First-principles data

## normal spinel Mg2SnO4 (space group Fd-3m), (310) surface
DFT (r2SCAN) results
E$_{surf}$: 1.85 J/m²

## tetragonal GeSn$_{2}$ (210) surface (space group P4$_{2}$/ncm, tetragonal)
DFT (r2SCAN) results
E$_{surf}$: 0.79 J/m²